DFT results

AgBeNaSe₄Si [#82]; PBEsol; Debye temperature Θ_D from the average sound velocity 194.1 K
Zn3CdTa2N6 [C2]; DD-r2SCANH; calculated electronic band gap 2.7 eV
SeTe₂Zn₃ [#186]; PBEsol; formation energy from the elements -0.5 eV/atom
In2AlP3 [Cmc21], (110) surface, 4.0 Å film; HSE06; γ_surf 0.6 J/m^2
HfS₄W [#12]; rev-vdW-DF2; calculated electronic band gap 0.0 eV
Ba₄Bi₅Pb₂ [#10]; PBEsol; compression modulus 34 GPa
Pb4Sn4Se2Te3S3 [C2/m]; PBEsol; average volume per atom 28 Å3/atom
MoPt₂ [#63], W dopant on a Mo site (WMo), 1 in 12; r2SCAN; cell parameter a 8.325 Å; cell length b 4.830 Å; lattice parameter c 4.526 Å; mean distance between the dopant and its 12 nearest neighbours 2.776 Å; change in cell volume per atom 0.029 %
Mg2RuPt9 [P4/mmm], Ir substituting for Pt (site 3 of 4), 1 in 18; optB86b-vdW; N(E) within ~0.4 eV of E_F 0.967 states/eV per atom
ordered In₀.₆Al₀.₄P₀.₂As₀.₈(100) surface [#44], 4.1 Å film; N12-SX; VBM depth below vacuum 5.6 eV
Cl₂PtTe [#11], Bi dopant on a Pt site (BiPt), 1 in 8; rVV10; total spin moment m_s of the cell 1 μ_B; largest single-site spin moment (m_max) 0.320 μ_B
MoGaO4 [I41md], (110) surface, 4.6 Å film; PBEsol; net spin moment 0.2 Bohr magnetons per atom
wolframite-type ScTaO4 [P2/c], C substituting for O (next to 2 Sc and 1 Ta), 1 in 16; HSE06; calculated gap between the highest occupied and lowest unoccupied levels 2.313 eV; total spin moment m_s of the cell 2 μ_B; largest single-site spin moment (m_max) 1.073 μ_B
Cd₂RaSb₂ [#164], Ag dopant on a Cd site (AgCd), 1 in 12; r2SCAN; cell parameter a 4.833 Å; lattice parameter c 8.372 Å; mean distance between the dopant and its 4 nearest neighbours 2.914 Å; change in cell volume per atom -0.569 %
SrLaCoH6 [F-43m]; PBEsol (remark: without LO-TO splitting); highest Γ-point phonon frequency 1394 cm^-1
ordered MgS₀.₂₅Te₀.₇₅ [#25], neutral missing Te atom (VTe) (site 1 of 2), 32-atom cell, from the pure elements; rVV10; formation energy E_f 3.4 eV